Computed values

When Zn2CdSe3 (P3m1) is calculated with HSE06@PBE, the computed band gap is 1.74 eV.
When Ag3Pd (P-6m2) is calculated with r2SCAN+rVV10, the computed band gap is 0.00 eV.